{"compound": "diamond cubic Si", "space_group": "Fd-3m", "system": "carbon-indium pair (C_i–In_Si), charge 0, spin 1/2, about Cs symmetry, nucleus: Si with 4 Si at 2.32 to 2.36 Å, 3.36 Å from the atom with the most spin, mean of 2 alike", "method": "HSE06", "remark": "sensitive to the k-mesh", "net unpaired spin inside the atomic Voronoi polyhedron [electrons]": 0.043, "Ns↑ − Ns↓ in the atom's PAW sphere [electrons]": 0.005, "p-orbital spin population in the atom's PAW sphere [electrons]": 0.018, "d-projected spin magnetization within the atom's PAW sphere [electrons]": 0.001}